Task: estimate the r2SCAN+rVV10 result for Zn at the coherently matched interface of an h-BN bilayer with Cu(111) (most energetically favourable site, 1 impurity atom per 0.66 nm², cell matching 1:1, misorientation 0°, strain on BN 0.7%/0.7%) (remark: an idealized interface, with no sites tried inside the BN).
Answer: nearest Cu neighbour distance from the Zn solute 2.53 Å, nearest N neighbour distance from the Zn solute 3.07 Å, nearest B neighbour distance from the Zn solute 3.39 Å, net atomic charge of the Zn solute (Bader) 0.20 e and zinc solute atomic volume from Voronoi analysis 14.3 Å³

Task: estimate the r2SCAN result for Sr on Al's site in YAG (Y3Al5O12) in Ia-3d (on the 16a site with 6 O neighbours at a mean 1.92 Å).
Answer: number of unpaired electrons per defect of charge +1 0.0, number of unpaired electrons per defect of charge 0 1 and number of unpaired electrons per defect of charge -1 0.0

Task: estimate the r2SCAN result for Mo-doped rutile GeO2 (P42/mnm) with 4.17% of the Ge sites substituted (1.5×10²¹ cm⁻³) (periodically repeated neutral dopants, lattice constants fixed at the undoped r2SCAN values, no SOC) (remark: not checked against measurements).
Answer: electron–dopant coupling strength (RMS matrix element × cell volume, Δk = 0.73 Å⁻¹, 1.54 eV from the CB edge) 39 eV Å³

Task: estimate the r2SCAN+rVV10 result for the etch step CCl4(g) → CCl3 (near the surface, with no covalent bond to it) + Cl (on 1 Si), with the surface's N-Si and N-Si parted (CCl4 breaking its C-Cl bond) on clean (10-10)-oriented β-Si3N4 surface (simulation cell of 1.32 nm²).
Answer: slab valence band maximum (VBM) including surface states, relative to vacuum, before reaction -5.13 eV and E_LUMO − E_vac of the slab before reaction -3.27 eV

Q: What does ωB97X-D3(BJ) give for gaseous Sc(OH)(OEt)2 (name: diethoxo(hydroxo)scandium)?
A: The ZPE is 4.166 eV.

Q: What does ωB97X-D3(BJ) give for the gas-phase oxidative addition of H2O to Rh(CH2CHCH2)(CO)2 to form RhH(CH2CHCH2)(OH)(CO)2 (remark: a species has a lower, rearranged form; the path may end in a higher isomer of the product)?
A: The O–H distance in the product (broken bond) is 3.67 Å and the residual O···H Mayer bond order in the product after cleavage of that bond is 0.06.

Task: estimate the rev-vdW-DF2 result for an ordered monolayer of the alcohol C12H26O (R-OH → RO* + H*, R = dodecyl, H* on a surface anion) on bare (110) surface of RuO2 (3.4 × 10¹⁴ molecules/cm², 2 per cell) (remark: this kind of calculation missed its lab check; r2SCAN+rVV10's magnetism here may be an artefact; without spin, though the layer may be magnetic).
Answer: adlayer thickness from the outermost atom of the uncoated surface to that of the adsorbates, disregarding hydrogen 9.9 Å

Q: What does HSE06 give for rhenium at the zinc position in cubic MgZn7Se8 in F-43m, No. 216 (chemically ordered alloy, 4b site, 4 Se neighbors, mean bond length 2.47 Å)?
A: The zero-phonon transition energy for electron capture by the q = +2 defect is 1.95 eV, the E_rel (e⁻ capture at q = +2) is 0.23 eV, the mean energy of the phonons coupled to electron capture by a center of charge +2 is 23 meV, the Huang–Rhys factor (lower bound) for electron capture in the +2 charge state is 9.7, the classical activation energy for non-radiative electron capture by a centre of charge +2 is 3.25 eV and the luminescence band maximum for radiative capture of an electron by the defect with charge +2 is 1.72 eV.

Task: estimate the HSE06 result for fluorine at the oxygen position paired with lanthanum at the hafnium position in tetragonal hafnium(IV) silicate (HfSiO4) in I41/amd, No. 141 (most stable geometry for each charge state) (remark: not checked against measurements).
Answer: (1+/0) thermodynamic transition level above the valence band edge 0.29 eV, pressure coefficient of the (+1/0) transition level relative to the valence band maximum -6 meV/GPa and d(EC − ET)/dp, +1/0 level 31 meV/GPa

Task: estimate the HSE06 ΔSCF on r2SCAN geometries result for an O atom (of a hydroxyl; neighbours In at 2.21 Å (which has 5 O), In at 2.25 Å (6 O), In at 2.45 Å (6 O); H at 0.975 Å; 0.98 Å from the defect) at interstitial H (charge +1; as a hydroxyl; nearest metals In at 2.6 Å, In at 2.6 Å, In at 2.6 Å, In at 2.7 Å and Zn at 2.8 Å) in a-InZnO (In:Zn = 2:1) (remark: a learned potential made the glass; includes a lasting rearrangement of the glass; without the cell's charged background, about 0.2 eV higher per unit of positive charge).
Answer: O 1s chemical shift in binding energy, referenced to the average of all O sites in the defect-free film 1.93 eV

Task: estimate the r2SCAN+rVV10 result for zinc blende BeO with Zn on 41.7% of the cation sites (stress-free, one quasi-random Be28Zn20O48 cell).
Answer: unit-cell volume per cation site 17.24 Å³

Q: What does transition-state theory with Eckart tunneling on PBE0-D3(BJ)//ωB97X-D3(BJ) give for the protolytic elimination of HF from Ti(CH3O)3F + CH3OH to form Ti(CH3O)4 in the gas phase (remark: the same calculation in ωB97M-V missed its lab check on rates)?
A: The log10 k at 100 °C (high-pressure limit, k in cm³ molecule⁻¹ s⁻¹) is -17.6, the log10 k at 200 °C (high-pressure limit, k in cm³ molecule⁻¹ s⁻¹) is -16.9, the log10 k at 300 °C (high-pressure limit, k in cm³ molecule⁻¹ s⁻¹) is -16.5 and the log10 k at 400 °C (high-pressure limit, k in cm³ molecule⁻¹ s⁻¹) is -16.1.

Q: What does PBEsol on rescaled r2SCAN geometries give for the B-C pair (interstitial B and interstitial C) in Ru in P63/mmc (96-site supercell, 4.28 Å apart, sharing no host neighbours, B beside 6 Ru, C beside 6 Ru) (remark: not checked against measurements; may not be converged with the cell's size)?
A: The binding energy (positive for attraction) is 0.038 eV.

Task: estimate the TASK on r2SCAN geometries result for Si3Ge (space group P-4m2) in which Bi replaces 3.12% of the Ge atoms (3.8×10²⁰ cm⁻³) (ordered alloy phase, periodic dopants in the neutral charge state, undoped r2SCAN lattice vectors, spin-orbit effects omitted) (remark: not checked against measurements).
Answer: energy of the conduction valley at 0.33 of the way from Γ to Z relative to the band edge in the undoped host 0.254 eV and change on doping in the energy of the conduction valley at 0.33 of the way from Γ to Z relative to the band edge 0.108 eV

Q: What does ωB97X-D3(BJ) give for the product complex of the gas-phase protolysis WCl4F + HF → WCl3F2 + HCl (doublet)?
A: The H-Cl bond distance (bond that forms during the reaction) is 1.29 Å and the H–Cl Mayer BO (bond made in the reaction) is 0.93.

Q: What does HSE06 (relaxed in HSE06) give for one H sitting in an O vacancy of amorphous In-Sb oxide having In:Sb = 5:1 (EF at the conduction band edge, referenced to half the total energies of O2 and H2) (remark: a learned potential made the glass; not checked against measurements; some of its traps are shallow in r2SCAN, and may ionise in a larger cell)?
A: The standard deviation of the formation energy over sites, charge state -1 is 0.24 eV.

Q: What does r2SCAN give for palladium at the nitrogen position in tetragonal dititanium nitride (Ti2N) in P42/mnm, No. 136 (chemical potentials bounded by the elemental phases or spontaneous vacancy formation, competing compounds not considered) (remark: not checked against measurements)?
A: The solution energy of Pd under Ti-rich conditions, relative to bulk Pd is 2.90 eV and the solution energy of Pd under N-rich conditions, relative to bulk Pd is 7.31 eV.

Q: What does r2SCAN give for Si-site B complexed with H in the vicinity of the Si(001)–SiO2 interface (0.6 Å from interface 1 on the Si side) (remark: one site in one model; one charge is only metastable; the same calculation in HSE06 missed its lab check)?
A: The E(+1/0) − EV, with EV of Si is -1.87 eV, the E(0/-1) − EV, with EV of Si is 2.83 eV, the E(0/-2) − EV, with EV of Si is 1.82 eV and the E(-1/-2) − EV, with EV of Si is 0.81 eV.

Task: estimate the r2SCAN result for ZrSi2 in Cmcm (C49 structure, axes c < a < b, in shear on (010) along [100], other stresses relaxed).
Answer: change in volume when sheared to 18.6% strain 3.7 %, change in volume when sheared to 19.2% strain 3.9 %, change in volume when sheared to 19.7% strain 4.0 %, change in volume when sheared to 20.1% strain 4.2 % and change in volume when sheared to 21% strain 4.4 %

Task: estimate the r2SCAN+rVV10 on r2SCAN geometries result for an extra Sn atom in amorphous La2O3 (charge +2, Fermi level at mid-gap, mean over cells' lowest sites) (remark: not checked against measurements; a learned potential made the glass; the glass settled further in some cells).
Answer: solution energy with bulk tin as the reference state -1.01 eV and solution energy relative to an isolated Sn atom -4.40 eV

Q: What does RPBE//rev-vdW-DF2 give for the decomposition of surface-bound HCHO to surface-bound HCO and H on Mo(110) with 12.5 coadsorbed CO per nm² (in-plane cell area 1.12 nm²) (remark: the barrier may be too high, as the path starts above the reactants' lowest state; the reactant is unbound in this method, so this means little)?
A: The Ea from the adsorbed reactant is 0.58 eV.

Q: What does DD-PBE0 on HSE06 geometries give for interstitial ruthenium in α-aluminum(III) oxide (charge 0, spin 1, about S6 symmetry, nucleus: Al with 6 O at 1.84 to 2.13 Å and 1 Ru at 2.20 Å, 2.2 Å from the atom with the most spin, mean of 2 alike) (remark: the ground state is unsure)?
A: The ²⁷Al CQ is -10.1 MHz and the ∫(ρ↑ − ρ↓) dV over the atom's Voronoi cell is -0.011 electrons.

Q: What does r2SCAN give for cobalt at the gallium position in luzonite Ga3AlAs4 (chemically ordered alloy)?
A: The number of unpaired electrons per defect of charge -1 is 3 and the μ_Co in the PAW sphere at defect charge state q = -1 is 2.24 Bohr magnetons.

Q: What does r2SCAN give for a Zn atom (bonded to 5 O; 3.81 Å from the defect) at interstitial H (charge +1; as a hydroxyl; nearest metals Ga at 2.4 Å, Zn at 2.5 Å, Ga at 2.5 Å, Ga at 2.6 Å and Zn at 3.3 Å) in amorphous Ga-Zn oxide (Ga:Zn = 2:1) (remark: not checked against measurements; a learned potential made the glass; without the cell's charged background, about 0.2 eV higher per unit of positive charge; with the core hole its sign may differ)?
A: The initial-state Zn 1s core-level binding energy shift relative to the Zn average in the defect-free film is 0.07 eV and the defect-induced initial-state shift in the Zn 1s binding energy of the same atom is 0.04 eV.

Task: estimate the rev-vdW-DF2 on r2SCAN+rVV10 geometries result for the reaction Al-O + H2 → Al-H + H-O of one molecule with one Al-O bond in amorphous HfAl2O5 network (one representative bond, d(Al–O) = 1.82 Å, forming ∠Al–O–Al = 98° and 132°, attacked Al bound to 5 O, leaving O to 3 Al) (remark: barely checked against measurements; a learned potential made the glass; other bonds change too; probably about 0.2 eV too low, to judge by coupled cluster on molecules; the search is unsure in glasses with a metal; the attacked bond doesn't fully break).
Answer: TS energy (relative to the isolated molecule and bare glass) 2.70 eV and ETS − E(lowest state of the molecule beside the bond) 1.43 eV

Q: What does r2SCAN ΔSCF on r2SCAN+rVV10 geometries give for a surface O atom (bonded to 2 Zr, and to Zr of the adsorbate; 0.6 Å below the adsorbate-free surface's top heavy atom; one of 2 alike) beside the adsorbed product of the step O-H* + ZrCp(NMe2)3 → O-Zr(C5H5)(NMe2)2* + HNMe2 on hydroxyl-covered monoclinic ZrO2(001) with a bridging OH density of 7.5 × 10¹⁴ cm⁻² (θ = 0.93 nm⁻²) (remark: its lab check passed, but had no case like this; the product may have lower forms)?
A: The O 1s BE (vs. E_vac of the adsorbate-free surface, one-point calibration to experiment) is 534.61 eV, the O 1s core-level shift with respect to the substrate line is -0.42 eV, the O 1s core-level shift excluding final-state screening, relative to the same line of the substrate is -0.43 eV and the O 1s core-level shift from the substrate line (final-state part only) is 0.01 eV.

Task: estimate the r2SCAN result for a Ga atom (bonded to 4 O; 3.07 Å from the defect) at an O vacancy holding one H (charge +1; as H on metal; the missing O was bonded to 2 In and 1 Ga; nearest metals In at 1.9 Å, In at 2.1 Å, Ga at 2.7 Å, Ga at 3.1 Å and Ga at 3.4 Å) in amorphous InGaZnO_x (In/Ga/Zn molar ratio 3/2/1) (remark: not checked against measurements; a learned potential made the glass; without the cell's charged background, about 0.2 eV higher per unit of positive charge; with the core hole its sign may differ).
Answer: initial-state Ga 1s core-level binding energy shift relative to the Ga average in the defect-free film 0.15 eV and defect-induced initial-state shift in the Ga 1s binding energy of the same atom 0.13 eV

Task: estimate the HSE06-D3(BJ)//r2SCAN+rVV10 result for the reaction O-H* + O-SnI3* → (O)2SnI2* + HI (later ligand exchange; following O-H* + SnI4 → O-SnI3* + HI; the grafted Sn is bonded to one O and one OH of the surface) on hydroxylated rutile SnO2(110) with 4.7 on-top OH and 4.7 bridging OH per square nanometre (A = 1.29 nm² per surface cell) (remark: not checked against measurements; sensitive to the slab's thickness).
Answer: E_rxn to fully separated products 1.57 eV, surface reaction energy excluding product desorption 1.19 eV and desorption energy of the volatile product 0.39 eV

Q: What does r2SCAN with HSE06 band edges give for barium at the gallium position in cubic Ga3AlP4 in P-43m, No. 215 (chemically ordered alloy) (remark: this method missed its lab check)?
A: The max. stable charge state q is 1 e and the lowest value of q among the stable charge states is -1 e.

Q: What does harmonic transition-state theory on r2SCAN+rVV10//rev-vdW-DF2 give for NH3* decomposition to NH2* and H* on the (211) face of iridium carrying 1.6 acetylacetonate groups per square nanometer (1.82 nm² cell, acac: acetylacetonate) (remark: the same calculation in rev-vdW-DF2 missed its lab check on clean surfaces' barriers; the layer has a lower arrangement that the search missed; counts from the reactant's rearranged layer; the search may have missed a lower arrangement of the layer; any barrier to entering the layer is left out)?
A: The decadic logarithm of the reactive sticking coefficient at 300 °C in the absence of blocking by the layer is 0.0.

Q: What does HSE06-D3(BJ) on r2SCAN+rVV10 geometries give for one Ne atom on free-standing monolayer h-BN with a 16-atom hole (four rings, fused as in pyrene) whose 10 rim atoms each carry one H (the relaxed defect's two sides differ, and one is called the upper) (remark: r2SCAN+rVV10 missed its lab check on the few such cases measured)?
A: The adsorption energy (in its physisorption well on the way in from above, negative if bound) is -0.044 eV.

Task: estimate the r2SCAN result for an O atom (bonded to 1 In and 3 Zn at 1.93 to 2.13 Å) in a-InZnO (In:Zn = 1:5) (melt-quench model no. 5, without defects) (remark: such values missed their lab check; a learned potential made the glass).
Answer: ¹⁷O quadrupole coupling constant (C_Q) -0.79 MHz and quadrupolar asymmetry parameter ηQ 0.83